formula	symmetry	functional	remark	result
Ti3NbO8	C222	r2SCAN	doubtful	N(E) within ~0.4 eV of EF 0.325 states/eV per atom
MoCo	P-6m2	PBE	-	N(E) within ~0.2 eV of EF 1.134 states/eV per atom; average vF 3.512 10⁵ m/s; spin polarization P close to the Fermi level -17.24 %; maximum site-projected spin moment 0.548 Bohr magnetons